r²SCAN predicts that a (001)-oriented surface of vanadium trialuminide (VAl3) in I4/mmm (D022 structure, 16.5 Å slab, relaxed in the 1×1 cell, cut between atomic planes 2.06 Å apart, with Al outermost on one side and V and Al on the other, on the side cut with V and Al outermost, for the V atom 0.23 Å below the outermost atom) (remark: r2SCAN probably overstates the clean faces' magnetism) has an out-of-plane displacement Δz from the bulk site (positive outward) of -0.07 Å, a lateral displacement relative to the bulk-terminated position of 0.00 Å, a Bader charge of 0.02 e, a shortest vanadium-aluminum distance of 2.656 Å and an atomic magnetic moment of 1.20 Bohr magnetons. r²SCAN predicts that a (001)-oriented surface of titanium disilicide (TiSi2) in Fddd (C54 structure, axes b < a < c, 17.0 Å slab, relaxed in the 1×1 cell, cut between atomic planes 2.13 Å apart, with Ti and Si outermost on both sides, for the Si atom 2.14 Å below the outermost atom) has an out-of-plane displacement Δz from the bulk site (positive outward) of -0.02 Å, a lateral displacement relative to the bulk-terminated position of 0.01 Å, a Bader charge of -0.59 e and a minimum Si-Si distance of 2.464 Å. GGA-PBEsol gives the open ledge with line direction [1-100] on the (0001)-oriented surface of ruthenium (Ru) in P63/mmc (vicinal (11-26), 4.0 Å terraces, step height 1 ML, no reconstruction, avg. of 2 alternating steps, avg. over Ru sites with CN = 11 for r_cut = 3.15 Å) an outward displacement from the bulk position normal to the vicinal surface of 0.04 Å, an average bond length change relative to bulk of -0.4 % and a centre of the occupied d band (ε_d − E_F) of -3.22 eV. GGA-PBEsol gives the step running along the [-111] direction on the (211) facet of molybdenum (Mo) in Im-3m (12-fold coordinated Mo atom (neighbors within 3.25 Å) on the stepped (312) surface with 6.6 Å wide terraces and unreconstructed single-layer steps) an outward displacement from the bulk position normal to the vicinal surface of 0.04 Å, an average bond length change relative to bulk of -0.7 % and a centre of the occupied d band (ε_d − E_F) of -2.53 eV. GGA-PBEsol gives the step along [1-10] on the (110) surface of W in Im-3m (unreconstructed, one layer high, from the vicinal (3 3 -2) surface with terraces 4.7 Å wide, for the W atom with 9 neighbours within 3.28 Å) an outward displacement from the bulk position normal to the vicinal surface of -0.12 Å, an average bond length change relative to bulk of -2.3 % and a centre of the occupied d band (ε_d − E_F) of -2.47 eV. GGA-PBEsol gives the step running along the [1-10] direction on the (110) facet of tungsten disilicide (WSi2) (C11b structure, unreconstructed, one layer high, from the vicinal (3 3 -2) surface with terraces 11.7 Å wide, second lowest-energy edge termination in PBEsol at midway chemical potentials, whose least coordinated atom is Si with 5 neighbours, stoichiometric, for the Si atom with 5 neighbours within 3.13 Å) an outward displacement from the bulk position normal to the vicinal surface of 0.17 Å and an average bond length change relative to bulk of -0.1 %. GGA-PBEsol gives the step along [1-12] on the (110) surface of Cu in Fm-3m (unreconstructed, one layer high, from the vicinal (13 11 -1) surface with terraces 12.4 Å wide, for the Cu atom with 8 neighbours within 3.03 Å) an outward displacement from the bulk position normal to the vicinal surface of -0.02 Å, an average bond length change relative to bulk of -1.1 % and a centre of the occupied d band (ε_d − E_F) of -2.47 eV. GGA-PBEsol gives the step running along the [1-10] direction on the (110) facet of nickel monoaluminide (NiAl) in Pm-3m (unreconstructed single-layer step, vicinal (4 4 -1) surface, terrace width 11.4 Å, second most stable edge termination in PBEsol at mid-range chemical potentials, lowest-coordinated atom Ni (CN 7), deficit of 0.5 Al atoms per period relative to bulk and terraces, for the Ni atom with CN 7 (cutoff 2.98 Å)) an outward displacement from the bulk position normal to the vicinal surface of -0.25 Å, an average bond length change relative to bulk of -5.3 % and a centre of the occupied d band (ε_d − E_F) of -1.55 eV. r²SCAN predicts that a (210)-oriented surface of silicon (Si) in Fd-3m (bulk cleaved between atomic layers separated by 0.61 Å, 18.2 Å slab, 1×1 in-plane cell, outermost Si after relaxation) has an out-of-plane displacement Δz from the bulk site (positive outward) of -0.13 Å, a lateral displacement relative to the bulk-terminated position of 0.75 Å, a Bader charge of 0.19 e and a minimum Si-Si distance of 2.335 Å. GGA-PBEsol predicts that the step running along the [010] direction on the (100) facet of iridium (Ir) in Fm-3m (average over 8-fold coordinated Ir atoms (neighbors within 3.25 Å) on the stepped (701) surface with 13.4 Å wide terraces and unreconstructed single-layer steps) has an outward displacement from the bulk position normal to the vicinal surface of -0.10 Å, an average bond length change relative to bulk of -1.4 % and a centre of the occupied d band (ε_d − E_F) of -2.97 eV. GGA-PBEsol predicts that the open ledge with line direction [11-2] on the (111)-oriented surface of nickel disilicide (NiSi2) (CaF2 structure, unreconstructed (021) vicinal slab, single-height steps separated by 3.8 Å terraces ending in an intact Si-Ni-Si sandwich, energetically preferred edge in PBEsol midway between the Si-rich and Ni-rich limits, 1 additional Si per step period over bulk and terraces, most undercoordinated atom Si with 6 neighbors, mean value for silicon atoms having 8 neighbors in a 2.80 Å radius) has an outward displacement from the bulk position normal to the vicinal surface of 0.17 Å and an average bond length change relative to bulk of 2.0 %. GGA-PBEsol gives the A step, running along a close-packed direction and exposing a square microfacet, on N-terminated (111) terraces of titanium nitride (TiN) in Fm-3m (stepped (335) surface, 9.5 Å terraces separated by unreconstructed monolayer-high steps, edge termination favored by PBEsol at the middle of the chemical potential range, least coordinated site N with 3 neighbors, 0.33 N atoms per period short of the bulk-plus-terrace count, evaluated for the Ti atom having 5 neighbors in a 2.53 Å radius) an outward displacement from the bulk position normal to the vicinal surface of -0.10 Å, an average bond length change relative to bulk of -4.3 % and a centre of the occupied d band (ε_d − E_F) of -3.57 eV.